Calculated properties

Calculations on helium hopping between interstitial positions in tetragonal CuAl2 (copper dialuminide) (space group No. 140) (at the highest saddle for diffusion in three dimensions, He next to 4 Al and 2 Cu) with DFT-r2SCAN yield a shortest He-Al distance of 2.05 Å, a shortest He-Cu distance of 2.38 Å, a distance of He from the nearest ideal Al site of 1.61 Å and a length of He's hop of 2.41 Å.